{"compound": "trigonal Pt₂Al₃", "space_group": "P3̄m1", "system": "+1.2% [0001] uniaxial strain", "method": "r2SCAN", "density of states N(E) averaged over approximately EF ± 0.2 eV [states/eV per atom]": 0.162, "strain energy per atom [meV per atom]": 1.848, "stress along the uniaxial loading direction (positive for tension) [GPa]": 3.081}
{"compound": "monoclinic Ti₂Al₂C₃", "space_group": "C2/m", "system": "shear strain of +4.5% between the [001] and [010] directions", "method": "MS-PBEl", "density of states N(E) averaged over approximately EF ± 0.2 eV [states/eV per atom]": 0.334}
{"compound": "cubic AlFe₂Si", "space_group": "Fm3̄m", "method": "r2SCAN", "density of states N(E) averaged over approximately EF ± 0.2 eV [states/eV per atom]": 0.796, "average electron speed at the Fermi level [10⁵ m/s]": 3.287}
{"compound": "monoclinic Ti₃S₄Te₂", "space_group": "C2/m", "system": "at the lattice parameters of Hf₃S₄Te₂", "method": "optB88-vdW", "remark": "doubtful: the average over energy may be far from the value at the Fermi level itself, and can even change the other way", "density of states N(E) averaged over approximately EF ± 0.2 eV [states/eV per atom]": 0.423}
{"compound": "Cr3Si-type V₃Pt", "system": "external pressure of 6 GPa", "method": "r2SCAN", "density of states N(E) averaged over approximately EF ± 0.2 eV [states/eV per atom]": 1.343}
{"compound": "PtPd3Ni4", "space_group": "I4/mmm", "system": "+3% biaxial strain in the (001) plane", "method": "TM", "density of states N(E) averaged over approximately EF ± 0.2 eV [states/eV per atom]": 1.273, "degree of spin polarisation around EF [%]": -71.91, "highest spin magnetic moment among all atomic sites [μ_B]": 0.799}
{"compound": "tetragonal TaAu₅", "space_group": "P4/mmm", "system": "-1.5% [100] uniaxial strain", "method": "OFR2", "density of states N(E) averaged over approximately EF ± 0.2 eV [states/eV per atom]": 0.454, "strain energy per atom [meV per atom]": 1.150, "stress along the uniaxial loading direction (positive for tension) [GPa]": -1.268}
{"compound": "rhombohedral TaNb₄P₅", "space_group": "R3̄m", "system": "external pressure of 6 GPa", "method": "r²SCAN+rVV10", "density of states N(E) averaged over approximately EF ± 0.2 eV [states/eV per atom]": 0.685}
{"compound": "orthorhombic RuWO₅", "space_group": "Amm2", "method": "rMGGAC", "density of states N(E) averaged over approximately EF ± 0.2 eV [states/eV per atom]": 0.233}
{"compound": "trigonal Pd₃TeSSe₄", "space_group": "P3m1", "system": "ε_biax = +1.5% in the (0001) plane", "method": "rev-vdW-DF2", "density of states N(E) averaged over approximately EF ± 0.2 eV [states/eV per atom]": 0.449, "strain energy per atom [meV per atom]": 3.578, "mean in-plane normal stress in the tension-positive convention [GPa]": 1.880}
{"compound": "trigonal Ta₃Pt₃Cu₄", "space_group": "P3m1", "method": "r²SCAN-L", "density of states N(E) averaged over approximately EF ± 0.2 eV [states/eV per atom]": 0.540}
{"compound": "tetragonal Y₃Cu₂Au", "space_group": "P4/mmm", "method": "PBEsol", "density of states N(E) averaged over approximately EF ± 0.2 eV [states/eV per atom]": 0.578}
{"compound": "SrMgPt4Sn2", "space_group": "R-3m", "system": "+0.5% uniaxial strain along [0001]", "method": "v2-sregTM", "density of states N(E) averaged over approximately EF ± 0.2 eV [states/eV per atom]": 0.354}
{"compound": "monoclinic ScPS₂", "space_group": "C2/c", "method": "PBEsol", "density of states N(E) averaged over approximately EF ± 0.2 eV [states/eV per atom]": 0.370}
{"compound": "CaCu2As2", "space_group": "P4/nmm", "method": "WC+SOC", "density of states N(E) averaged over approximately EF ± 0.2 eV [states/eV per atom]": 0.290}
{"compound": "cubic Cu₃AsS₄", "space_group": "P4̄3m", "system": "ε_biax = -0.8% in the (001) plane", "method": "BEEF-vdW", "density of states N(E) averaged over approximately EF ± 0.2 eV [states/eV per atom]": 0.402, "strain energy per atom [meV per atom]": 0.613, "mean in-plane normal stress in the tension-positive convention [GPa]": -0.603}
{"compound": "tetragonal AuAg₄", "space_group": "I4/m", "method": "r2SCAN", "density of states N(E) averaged over approximately EF ± 0.2 eV [states/eV per atom]": 0.253, "polycrystalline shear modulus in the Voigt-Reuss-Hill approximation [GPa]": 29.91, "Young's modulus (Voigt–Reuss–Hill average) [GPa]": 82.38, "stiffness matrix element C11 [GPa]": 146.2, "stiffness matrix element C12 [GPa]": 92.06, "stiffness matrix element C13 [GPa]": 98.75}
{"compound": "Sn2S", "space_group": "P63/mmc", "method": "LDA", "density of states N(E) averaged over approximately EF ± 0.2 eV [states/eV per atom]": 0.366}
{"compound": "trigonal SnV₂Te₃Se₃", "space_group": "P3m1", "method": "rev-vdW-DF2", "density of states N(E) averaged over approximately EF ± 0.2 eV [states/eV per atom]": 0.766, "degree of spin polarisation around EF [%]": 50.38, "highest spin magnetic moment among all atomic sites [μ_B]": 1.217}
{"compound": "tetragonal YIrSi₃", "space_group": "I4mm", "method": "PBEsol", "density of states N(E) averaged over approximately EF ± 0.2 eV [states/eV per atom]": 0.292}
{"compound": "monoclinic AgInSn", "space_group": "C2/m", "system": "+1% [001] uniaxial strain", "method": "LDA", "density of states N(E) averaged over approximately EF ± 0.2 eV [states/eV per atom]": 0.461}
{"compound": "TiRu2Ga", "space_group": "Fm-3m", "system": "on the lattice of TiCo2Ga", "method": "HSE06", "density of states N(E) averaged over approximately EF ± 0.2 eV [states/eV per atom]": 0.584, "average electron speed at the Fermi level [10⁵ m/s]": 4.740}
{"compound": "trigonal ZrPt₂Se₃Te₃", "space_group": "P31m", "system": "at the lattice parameters of TiPt₂Se₃Te₃", "method": "rev-vdW-DF2", "density of states N(E) averaged over approximately EF ± 0.2 eV [states/eV per atom]": 0.232}
{"compound": "MnPtNi2", "space_group": "P4/mmm", "system": "on the lattice of MnPtPd2", "method": "LDA", "density of states N(E) averaged over approximately EF ± 0.2 eV [states/eV per atom]": 1.093, "average electron speed at the Fermi level [10⁵ m/s]": 2.549, "degree of spin polarisation around EF [%]": -6.66, "highest spin magnetic moment among all atomic sites [μ_B]": 3.573, "mL (most magnetic element) [μ_B]": 0.062}